The (100) surface of Y2O2Te [I4/mmm] (5.8 Å film) was studied in r2SCAN, where its workfunction equals 3.41 eV.